* HgCoNpO6 (P-31c): r2SCAN+U shifted to the HSE06 gap refractive index at long wavelengths 2.46, electronic permittivity 6.05, refractive index at 589 nm 2.75, birefringence at long wavelengths 0.214, birefringence at 589 nm 0.366, onset of direct absorption at 1 per μm 2.08 eV